Ir2PdSn4 (No. 166) / r²SCAN / E_f -0.32 eV/atom
Ba2In2O5 (No. 12) / SevenNet-l3i5+D3(BJ) (machine-learned potential) / E_f -2.09 eV/atom
La4SnPbO10 (No. 10) / r2SCAN+D3(BJ) (remark: doubtful: it includes the strain energy of another functional's geometry) / E_f -2.97 eV/atom
Sc2Ir6B (Fm-3m) / HSE06 / E_f -0.92 eV/atom
Ag2Sb2SeS5 (No. 8) / HSE06 (remark: doubtful: it includes the strain energy of another functional's geometry) / E_f -0.06 eV/atom
Pd4S (No. 114) / HSE06 (remark: doubtful: it includes the strain energy of another functional's geometry) / E_f -0.34 eV/atom; vs experiment: formation enthalpy -67 kJ/mol (298 K)
NbPt2SeS2Te3 (Cm) / rev-vdW-DF2 / E_f -0.40 eV/atom
Au8Ga3Sn2 (No. 12) / PBEsol / E_f -0.10 eV/atom
Cd8Se3STe4 (No. 6) / LDA (remark: doubtful: it includes the strain energy of another functional's geometry) / E_f -0.41 eV/atom
Hf5ZrCO2 (Cm) / SevenNet-0 (machine-learned potential) / E_f -1.36 eV/atom
Ni3Au2CuSn6 (No. 162) / SCAN+rVV10 (remark: doubtful: it includes the strain energy of another functional's geometry) / E_f -0.23 eV/atom
Y5CuIn4 (No. 123) / HSE06 (remark: doubtful: it includes the strain energy of another functional's geometry) / E_f -0.54 eV/atom
Pb3CdSnTe5 (No. 8) / vdW-DF2 (remark: doubtful: it includes the strain energy of another functional's geometry) / E_f -0.32 eV/atom
VMnRuZn (F-43m) / MACE-MPA-0 (machine-learned potential) / E_f -0.14 eV/atom
Zn2NI (No. 62) / LDA (remark: doubtful: it includes the strain energy of another functional's geometry) / E_f -0.49 eV/atom
Mg2Ir3Sb (No. 164) / r²SCAN / E_f -0.35 eV/atom
Ba2SrFe2SnO9 (No. 164) / rMS-RPBEl (remark: doubtful: it includes the strain energy of another functional's geometry) / E_f -1.86 eV/atom
Nb3TaC3 (Cmcm) / MS0 (remark: doubtful: it includes the strain energy of another functional's geometry) / E_f -0.48 eV/atom
In5Ga3TeSe7 (No. 6) / PET-OMAD-S+D3(BJ) (machine-learned potential) / E_f -0.41 eV/atom
VOBr2I (No. 12) / rev-vdW-DF2 / E_f -1.36 eV/atom
FeRh4ZnSnPb (No. 119) / HSE06 (remark: doubtful: it includes the strain energy of another functional's geometry) / E_f -0.49 eV/atom
Zr8C4N (No. 166) / PET-MAD-S 1.6 (machine-learned potential) / E_f -1.02 eV/atom
Pb2Sn2SeTe3 (C2/m) / MS1 (remark: doubtful: it includes the strain energy of another functional's geometry) / E_f -0.33 eV/atom
Hf3P (I-4) / optB88-vdW (remark: doubtful: it includes the strain energy of another functional's geometry) / E_f -0.77 eV/atom